Calculated properties

compound, symmetry, system, theory, remark, result
Ba3Cr2S6, R-3c, -, r2SCAN meta-GGA, -, "pressure coefficient of the highest-frequency mode 5.1 cm-1/GPa; Grüneisen parameter of the highest-frequency mode 0.91; lowest mode Grüneisen parameter γi, excluding modes below 50 cm-1 0.64; incompressibility 58 GPa"
LaAlWO6, "P312, #149", n-type carriers, r²SCAN with spin–orbit coupling, -, "S (300 K, doping 1e+18 cm⁻³) -541 uV/K; S (300 K, doping 1e+19 cm⁻³) -344 uV/K; S (300 K, doping 1e+20 cm⁻³) -162 uV/K; S (300 K, doping 1e+21 cm⁻³) -48 uV/K"
La3AgSiS7, "P63, #173", -, r2SCAN meta-GGA, signs depend on the cell's orientation, linear electro-optic coefficient r33 -0.82 pm/V; linear electro-optic coefficient r51 -0.28 pm/V; linear electro-optic coefficient r13 -0.17 pm/V; linear electro-optic coefficient r41 0.09 pm/V
Ga2TeS2, "I41md, #109", -, r2SCAN meta-GGA, -, hole Fröhlich coupling constant 1.6; electron Fröhlich coupling constant 0.67
Rb2CO3 (rubidium carbonate), "P21/c, #14", n-type carriers, r²SCAN with spin–orbit coupling, -, "S (300 K, doping 1e+18 cm⁻³) -421 uV/K; S (300 K, doping 1e+19 cm⁻³) -229 uV/K; S (300 K, doping 1e+20 cm⁻³) -76 uV/K"
Cd4TeSe2S, "I-42m, #121", -, r²SCAN with spin–orbit coupling, "The undoped crystal's own electrons and holes change the coefficient by 10 μV/K or more up to 10¹⁸ per cm³ at 900 K, and the second set's often at heavier doping and lower temperature too. Those values hang on the gap, and on giving electrons and holes the same relaxation time. r2SCAN usually makes a gap too narrow. HSE06 gives these bands a gap of 1.43 eV", intrinsic Saa(600 K) -664 uV/K; intrinsic Saa(900 K) -443 uV/K; undoped thermopower at 600 K with ∇T along c -639 uV/K; undoped thermopower at 900 K with ∇T along c -427 uV/K
CsAlSiO4, "Pna21, #33", holes, HSE06 with spin–orbit coupling, -, (PF/τ)_max (300 K) 20 ×10¹⁰ W/(m K² s); (PF/τ)_max (600 K) 26 ×10¹⁰ W/(m K² s); (PF/τ)_max (900 K) 27 ×10¹⁰ W/(m K² s)
Zn4BeS5, "I-4m2, #119", -, r2SCAN meta-GGA, -, electronic part of the relative permittivity (εel) 5.34; ionic contribution to the dielectric constant 3.05; refraction index 2.31; birefringence 0.013; reflectance R (hν < Eg) 0.157; electronic polarizability αe 26.1 Å³ per formula unit
Sc2S3 (scandium(III) sulfide), "P-1, #2", -, HSE06 hybrid DFT, -, electronic part of the relative permittivity (εel) 6.34; refraction index 2.52; birefringence 0.107; reflectance R (hν < Eg) 0.186; electronic polarizability αe 16.4 Å³ per formula unit
BaTb2ZnO5, "Pnma, #62", 600 K, r2SCAN meta-GGA, -, cutoff frequency for 50% of the phonon heat transport 50 cm⁻¹; cutoff frequency for 90% of the phonon heat transport 181 cm⁻¹
RhBi2, P-1, electrons, r²SCAN with spin–orbit coupling, "The undoped crystal's own electrons and holes change the coefficient by 10 μV/K or more up to 10²⁰ per cm³ at 300 K, up to 10²¹ at 600 K and up to 10²¹ at 900 K, and the second set's often at heavier doping and lower temperature too. Those values, of which some even have their sign reversed, hang on the overlap, and on giving electrons and holes the same relaxation time. HSE06 gives these bands no gap", (PF/τ)_max (300 K) 2.5 ×10¹⁰ W/(m K² s); (PF/τ)_max (600 K) 4.6 ×10¹⁰ W/(m K² s); (PF/τ)_max (900 K) 3.5 ×10¹⁰ W/(m K² s)
Al(SO4)F, "C2/c, #15", holes, r²SCAN with spin–orbit coupling, -, "S (600 K, doping 1e+18 cm⁻³) 784 uV/K; S (600 K, doping 1e+19 cm⁻³) 586 uV/K; S (600 K, doping 1e+20 cm⁻³) 389 uV/K; S (600 K, doping 1e+21 cm⁻³) 199 uV/K"
LiRhF6, "R-3, #148", -, r2SCAN meta-GGA, -, total magnetic moment per atom 0.0 μB/atom
MgCr5S8, "I-4m2, #119", -, r²SCAN+U and HSE06, -, C11 148 GPa; C12 67.4 GPa; C13 69.4 GPa; C33 85.4 GPa; C44 41.8 GPa; C66 36.5 GPa
Ba4TeSeS2, "P2/m, #10", -, r²SCAN and r²SCAN+rVV10, -, static k value 13
CsAuF6 (cesium hexafluoroaurate), "R-3, #148", -, r2SCAN meta-GGA, -, strongest IR peak position 623 cm⁻¹; integrated intensity of the strongest infrared absorption band 506 km/mol; sum of infrared (IR) band intensities 888 km/mol; highest infrared-active longitudinal optical mode frequency 654 cm⁻¹
SrMg5Sb4, "P-3m1, #164", -, r²SCAN+rVV10 and r²SCAN, -, electron–LO-phonon coupling constant αe 0.887; conduction-band polaron binding energy 22 meV; Frohlich coupling strength for holes 0.758; E_bind of the hole polaron 18 meV; hole effective mass including the polaron correction 0.30 m_e; average energy of the polar longitudinal-optic modes 24 meV
MnGe2F6, "P21/c, #14", -, r²SCAN+U, -, vibrational free energy at 50 K 43 meV/atom; vibrational free energy at 100 K 39 meV/atom; vibrational free energy at 200 K 21 meV/atom; vibrational free energy at 298 K -5 meV/atom; vibrational free energy at 600 K -128 meV/atom; vibrational free energy at 1000 K -349 meV/atom
Zn(OH)F (zinc hydroxyfluoride), "Pnma, #62", -, r2SCAN meta-GGA, -, electronic part of the relative permittivity (εel) 2.74; ionic contribution to the dielectric constant 5.14; refraction index 1.66; birefringence 0.049; reflectance R (hν < Eg) 0.061; electronic polarizability αe 3.27 Å³ per formula unit
NiIrF6, P-31c, -, r²SCAN+U, -, root-mean-square displacement of Ni along one axis at 298 K 0.083 Å; root-mean-square displacement of Ir along one axis at 298 K 0.072 Å; root-mean-square displacement of F along one axis at 298 K 0.105 Å
Hf2Se3S3, "Pm, #6", -, r²SCAN and r²SCAN+rVV10, -, electronic part of the relative permittivity (εel) 7.69; ionic contribution to the dielectric constant 2.97; refraction index 2.77; birefringence 0.667; reflectance R (hν < Eg) 0.221; electronic polarizability αe 29.6 Å³ per formula unit
Ruddlesden-Popper Ba2ZrO4, I4/mmm, -, r2SCAN meta-GGA, -, "pressure coefficient of the highest-frequency mode 4.8 cm-1/GPa; Grüneisen parameter of the highest-frequency mode 1.05; lowest mode Grüneisen parameter γi, excluding modes below 50 cm-1 -0.16; incompressibility 116 GPa"
Ba2CaCu3F14, C2/c, at 300 K, r2SCAN meta-GGA, -, Λ_median of heat-carrying phonons 13 nm; thermal-conductivity-weighted median phonon group velocity 2.2 km/s; median lifetime of the phonons responsible for heat conduction 4.7 ps
Cu4TiS4, I-42m, -, r2SCAN meta-GGA, -, thermal expansion coefficient along the a axis at 300 K 14.3 10⁻⁶/K; coefficient of linear thermal expansion (CLTE) parallel to b at 300 K 14.3 10⁻⁶/K; axial thermal expansivity αc at 300 K 9.8 10⁻⁶/K